First-principles data

S diffusion into the stepped Mo(321) surface, 1.8 S atoms/nm², from the most stable surface site to the most stable site 2.15–4.3 Å below the surface by rev-vdW-DF2 (remark: not checked against measurements; rough, as the saddle is mainly a motion of other atoms; the saddle leads to a state with a displaced host atom) -> ZPE correction to the activation energy 0 eV, rate prefactor ν at 300 °C 2.9e+12 s⁻¹